First-principles data

Compound  Symmetry  Case  Method  E_strained − E_unstrained [meV atom⁻¹]  Mean in-plane stress σ∥ (positive = tensile) [GPa]
Rb3Ge3Br2ClI6  Cm  +1.5% biaxial strain in the (001) plane, other dimensions held  MACE-MPA-0+D3(BJ) (machine-learned potential)  1.641  0.425
MgScAlO4  R3m  +0.5% biaxial strain in the (0001) plane  DFT-PBE  0.425  1.422